Simulation summary

[HSE06 hybrid DFT] monoclinic ZrO2 (P21/c), Cl on O's site next to Sc on Zr's site, charge -1, spin 1/2, on the O site with 3 Zr at a mean 2.09 Å, about C1 symmetry, nucleus: Zr with 7 O at 2.07 to 2.28 Å, 3.14 Å from the atom with the most spin (remark: hardly checked against measurements for such a metal; the orbital term is left out, and may be large; the isotropic part lacks core polarization): Zr-91 spin-dipolar hyperfine constant A_dip (A∥ = A_iso + 2A_dip) = -6.86 MHz
[HSE06 on r2SCAN geometries] amorphous Ga-Zn oxide (Ga:Zn = 2:1), Ga atom (bonded to 4 O; 3.26 Å from the defect) at an O vacancy holding two H (charge +2; as one H on metal and a hydroxyl; the missing O was bonded to 2 Ga and 2 Zn; nearest metals Ga at 1.7 Å, Ga at 2.3 Å, Zn at 2.4 Å, Zn at 2.5 Å and Ga at 3.5 Å) (remark: such values missed their lab check; a learned potential made the glass): ⁷¹Ga quadrupole coupling constant (C_Q) = -9.0 MHz
[DD-PBE0 on HSE06 geometries] monoclinic HfO2 (P21/c), Sc on Hf's site next to interstitial Cu, charge -1, spin 1/2, about C1 symmetry, nucleus: Hf with 7 O at 2.09 to 2.30 Å and 1 Cu at 2.58 Å, 2.58 Å from the atom with the most spin (remark: this charge is never the stable one): Voronoi atomic spin population ρ = 0.163 electrons
[transition-state theory on r2SCAN+rVV10 with PBEsol's prefactor] isolated Ni adatom on Ti(0001) under 1.5% biaxial compressive strain (remark: not checked against measurements; only a scale, as the barrier is under 3 kT): Γ_hop per path in the easiest direction at 250 °C = 2.6e+11 s⁻¹, Γ_hop per path in the easiest direction at 400 °C = 4.4e+11 s⁻¹
[r2SCAN+rVV10//rev-vdW-DF2] the reaction Ni(dmap)2* → Ni(CH3N(CH3)CH2C(CH3)O)(dmap)* + H* on Ni/Si-terminated NiSi(111) precovered with 3.9 I per nm², 1.54 nm² cell, dmap: 1-dimethylamino-2-propoxide (remark: the same calculation in rev-vdW-DF2 missed its lab check on clean surfaces' barriers; the saddle has no imaginary mode on a rigid slab; the clean surface was searched harder than the layer): coverage-induced shift of the transition-state energy from its clean-surface value, both relative to the gas phase = 1.19 eV
[r2SCAN meta-GGA] amorphous 1:4:1 indium-gallium-zinc oxide, Ga atom (bonded to 4 O; 3.47 Å from the defect) at an O vacancy (charge 0; the missing O was bonded to 3 Ga; nearest metals Ga at 1.5 Å, Ga at 1.7 Å, Ga at 2.5 Å, Ga at 3.3 Å and Ga at 3.5 Å) (remark: such values missed their lab check; a learned potential made the glass): ⁷¹Ga quadrupole coupling constant (C_Q) = 13.1 MHz, electric field gradient asymmetry parameter = 0.40
[r2SCAN meta-GGA] TaAs (I41md), free-standing 0.59 nm thick (001) film, 4 atomic layers, unlike faces with the top one Ta-terminated, with 8.4 F atoms/nm² adsorbed in an ordered layer on the top face, 300 K, current along the more conductive in-plane <100> axis (remark: not checked against measurements; for the clean film: magnetic here, unlike the bulk, perhaps spuriously): ballistic conductance ratio G/G_clean (same crystallographic direction) = 1.01
[r2SCAN+rVV10] one Ne atom on free-standing monolayer 1H-MoS2 with a hole of one ring (three Mo and three S columns), in its physisorption well: largest absolute site moment pointing against the main moment, in its PAW sphere = 0.31 μB, largest absolute atomic moment inside the PAW augmentation sphere = 0.39 μB
[optB86b-vdW] bilayer of BiTeCl (Cl-Bi-Te from the bottom) on BiTeCl (Te-Bi-Cl from the bottom) sliding from AbC AbC to AbC BcA stacking, stacking order: bottom → top, anions: uppercase (remark: not checked against measurements; sensitive to the choice of valence shells): interlayer binding energy (in AbC BcA stacking) = 15.58 meV/Å², sliding barrier out of AbC BcA stacking = 27.48 meV per unit cell, sliding barrier per area (out of AbC BcA stacking) = 1.768 meV/Å², energy barrier for sliding out of AbC AbC stacking = 22.07 meV per unit cell, peak interlayer shear stress (out of AbC BcA stacking) = 361 MPa
[PBE0-D3(BJ) on r2SCAN+rVV10 geometries] glassy HfSiO4, reaction Si-O + H2S → Si-SH + H-O of one molecule with one Si-O bond, one reaction site chosen for a low transition state: 1.63 Å bond, attacked Si 4-fold coordinated by O, leaving O linked to 1 Si and 1 Hf at 121° from the bond (remark: barely checked against measurements; a learned potential made the glass; other bonds change too; probably about 0.2 eV too low, to judge by coupled cluster on molecules; the search is unsure in glasses with a metal; the highest of 2 saddles): energy of the activated complex relative to the free gas and the bare glass = 1.05 eV
[HSE06 hybrid DFT] β-Ga2O3 (C2/m), zinc–hafnium complex (Zn_Ga–Hf_Ga), lowest formation energy configuration for each q (remark: its two charges lie on unlike sites or axes; not checked against measurements): (+/0) CTL above the VBM = 0.60 eV, pressure coefficient of the energy separation from the VBM up to the (+1/0) level = -1 meV/GPa, linear pressure coefficient of E_CBM − ε(+1/0) = 47 meV/GPa
[PBEsol on HSE06 geometries] wurtzite AlN (P63mc), scandium–calcium complex (Sc_Al–Ca_Al), charge +1, spin 1, about Cs symmetry, nucleus: Ca with 5 N at 2.18 to 2.75 Å, part of the defect, 2.22 Å from the atom with the most spin (remark: the isotropic part lacks core polarization): ⁴³Ca Fermi-contact hyperfine constant = 1.60 MHz, anisotropic ⁴³Ca hyperfine constant b (A∥ = a + 2b) = -3.07 MHz
[r2SCAN meta-GGA] diamond:Si (Fd-3m host, 1.56% Si occupancy of the C sites, 2.8×10²¹ dopants per cm³), periodic neutral impurities, r2SCAN lattice of the undoped host (remark: not checked against measurements): calculated band gap change due to dopant-induced lattice strain alone = -0.058 eV
[rev-vdW-DF2] HCHO adsorbed on the Ru(0001) surface with 1.9 preadsorbed Cp ligands per nm², 1.59 nm² surface supercell: minimum adsorbate–surface C–Ru distance = 2.27 Å, minimum adsorbate–surface O–Ru distance = 2.06 Å, max. C-H bond length (adsorbate) = 1.16 Å, intra-adsorbate C–O bond length = 1.33 Å
[HISS] 4H-SiC, magnesium–boron complex (Mg_Si–B_Si), Si_k–Si_k site pair, M(q = 0) = 3 μ_B, M(q = -1) = 2 μ_B, with the q = -1 state metastable (remark: the spin is unsure; such values missed their lab check): E_rel (q = 0, from the q = -1 geometry) = 0.38 eV, SHR in charge state 0, from the geometry of charge state -1 = 5.9, effective vibrational energy ħΩ of the charge 0 state along the 0/-1 configuration coordinate = 56 meV, E_rel (q = -1, from the q = 0 geometry) = 0.39 eV, SHR in charge state -1, from the geometry of charge state 0 = 5.4, effective vibrational energy ħΩ of the charge -1 state along the 0/-1 configuration coordinate = 65 meV
[DD-PBE0 on HSE06 geometries] β-Si3N4, hafnium–carbon complex (Hf_Si–C_Si), charge +1, spin 1/2, about C1 symmetry, nucleus: N with 2 Si at 1.70 to 1.71 Å and 1 Hf at 1.99 Å, 2.67 Å from the atom with the most spin (remark: the sign means little, as η is near 1): ¹⁴N nuclear quadrupole coupling constant = 1.10 MHz